DFT results

compound & case & method & remark & formation energy [eV] \\
\hline
cubic ZrN & neutral missing zirconium atom, 32-atom cell, N-rich & DFT-LDA & doubtful: it includes the strain energy of another functional's geometry & -0.23 \\